Calculations on silver arsenate (P-43n) (at 6 GPa) with r2SCAN yield a density of states N(E) averaged over approximately EF ± 0.4 eV of 0.249 states/eV per atom.